PBEsol on r2SCAN+rVV10 geometries gives a free-standing (001) film of 6 cation layers cut from tetragonal (P42/nmc) ZrO2 (indexed on a 3.6 × 3.6 × 5.2 Å cell, bare) (remark: not checked against measurements) a surface energy (mean of both faces) of 1.35 J/m2, an energy relative to the bulk monoclinic (P21/c) phase of 442.6 meV per cation, an energy of the crystal that it was cut from relative to the bulk monoclinic (P21/c) phase of 78.7 meV per cation and a magnitude of the difference between its faces' vacuum levels of 0.00 eV.
r2SCAN+rVV10 predicts that a 4-atom Cu cluster on β-Si3N4(0001) with 6.0 Si-H and 6.0 NH per nm² (lowest heaped or upright form) has a shortest Cu-Cu distance within the cluster of 2.26 Å, a shortest distance to a surface H atom of 1.58 Å, a net Bader charge on the cluster of -0.02 e, a net Hirshfeld spin moment on the cluster of 0.0 μB and an adhesion energy against the free cluster frozen in this shape (positive if bound) of 1.92 eV.
B2GP-PLYP-D3(BJ)//ωB97X-D3(BJ) gives TaOBr⁻ formation by electron attachment to gas-phase TaO2Br with loss of a neutral oxygen atom (remark: not checked against measurements) a thermochemical threshold energy at 0 K of 5.25 eV.
a collision-limit estimate on r2SCAN-D4//PBE0-D3(BJ) predicts that the gas-phase reaction AlMe2(SH) → AlMe2 + SH (remark: not checked against measurements) has a log10 of an upper bound on the high-pressure rate constant in s⁻¹ (200 °C) of -26.6, a log10 of an upper bound on the high-pressure rate constant in s⁻¹ (300 °C) of -18.9 and a log10 of an upper bound on the high-pressure rate constant in s⁻¹ (400 °C) of -13.6.
r2SCAN ΔSCF on r2SCAN+rVV10 geometries gives a Cl atom (bonded to 3 Ru of the surface; one of 2 alike) of reacted GeCl4 (split into Cl2Ge (on O and Ru) and 2 × Cl (on Ru)) on Ru(0001), with a quarter layer of O in hcp hollows (2×2) (coverage 0.99 per nm²) (remark: not checked against measurements; other products may be lower) a core-level Cl 2p3/2 binding-energy shift (relative to Cl bonded to Ge in gaseous GeCl4, after adding the adsorbate-free surface's work function) of -2.88 eV, an initial-state part of the Cl 2p3/2 shift (relative to Cl bonded to Ge in gaseous GeCl4, after adding the adsorbate-free surface's work function) of 0.34 eV and a final-state (screening) part of the Cl 2p3/2 shift (relative to Cl bonded to Ge in gaseous GeCl4, after adding the adsorbate-free surface's work function) of -3.22 eV.
HSE gives the opposite-side Se divacancy in free-standing 1T-phase monolayer HfSe2 (remark: the spin is unsure; a carrier spreads over the cell; such sites, shapes and spins missed their lab check) a net spin moment (charge +1) of 1 μB and a net spin moment (charge 0) of 4 μB.
GGA-PBEsol gives interstitial F in a stack of amorphous HfO2 between Pt(111) electrodes (1.9 Å from the electrode's outer plane at interface 1, 9.9×10¹³ per cm²) (remark: one site in one model; only metastable here; not checked against measurements) a formation energy at the electrode's Fermi level (against F2 molecules) of -2.34 eV.
DFT-LDA predicts that P42/nmc-phase HfO2 whose cation sites are 6.25% Sc and whose O sites are 1.56% vacant, the vacancies compensating the dopant (clamped to the polar phase's (001) plane at -1% biaxial strain, in its own lowest orientation, one quasi-random Hf30Sc2O63 cell) (remark: not checked against measurements) has a mean optical permittivity of 5.19.
rev-vdW-DF2 gives ZnCl2/Co(0001) (remark: this method missed its lab check on binding energies; some starts fell apart, so it may be short-lived) a harmonic free energy of adsorption at 10 Pa (200 °C) of -0.44 eV, a harmonic free energy of adsorption at 10 Pa (300 °C) of -0.22 eV and a harmonic free energy of adsorption at 10 Pa (400 °C) of 0.00 eV.
ωB97M-V//r2SCAN+rVV10 predicts that MoF6 adsorbed on hydroxylated monoclinic HfO2(-111), with 2.3 terminal OH, 2.3 bridging OH and 2.3 H2O per nm² (coverage 0.76 per nm², intact) (remark: not checked against measurements; a bond of the surface opens) has an adsorption energy (negative if bound) of -2.56 eV.
transition-state theory on rev-vdW-DF2//r2SCAN+rVV10 predicts that the reaction Hf(NMe2)4 → Hf(NMe2)3* + NMe2* (Hf(NMe2)4 = tetrakis(dimethylamido)hafnium) at a full inhibitor layer of acetic acid (bound by AcOH → C2H3O2* + ½ H2; 7.4 per nm²) on clean W(110) (1.48 nm² cell, gas at 10 Pa) (remark: not checked against measurements; from a constrained structure, not a true saddle; the inhibitors move aside, over an unknown barrier; with estimated vibrations) has a log10 of the rate constant of the reaction from the adsorbed state in s⁻¹ (250 °C) of -55.1.
scalar-relativistic r2SCAN gives the isolated neutral Zn–Re diatomic system (lowest electronic state found) a highest occupied orbital energy (1.4 Å apart) of -4.84 eV, a highest occupied orbital energy (1.5 Å apart) of -4.57 eV, a highest occupied orbital energy (1.6 Å apart) of -4.36 eV, a highest occupied orbital energy (1.8 Å apart) of -4.05 eV, a highest occupied orbital energy (2 Å apart) of -4.23 eV and a highest occupied orbital energy (2.2 Å apart) of -3.93 eV.